First-principles data

crystal; functional; log10 k_fwd (s⁻¹) at 200 °C; log10 k_fwd (s⁻¹) at 300 °C; log10 k_fwd (s⁻¹) at 400 °C; common logarithm of the rate constant of the back reaction in s⁻¹ per site, at 300 °C and unit coverages
bond cleavage in adsorbed CHNH₂ yielding CHNH* + H* on the Mo/Si termination of tetragonal MoSi₂(110); harmonic transition-state theory on RPBE//rev-vdW-DF2; 2.8; 4.6; 5.8; -1.0